Calculated properties

We ran PET-OMAD-S (machine-learned potential) on HfTiGe2 in Amm2 (+3% biaxial strain in the (001) plane, other dimensions held) and found that its energy relative to the unstrained cell is 29.96 meV/atom and its mean in-plane stress, positive in tension is 8.639 GPa.

When a sheet of ScSnSbS4 is calculated with r2SCAN (remark: doubtful), the ionization energy is 5.4 eV.

We ran GLLB-SC on MgZn5S4Te2 in P3m1, no. 156 (biaxially strained by +4.5% in the (0001) plane) and found that its mean electron effective mass is 0.19 m_e.

When ZrSiC2 in P3m1 is calculated with PBE, the hole mass (harmonic mean over directions) is 2.089 m_e.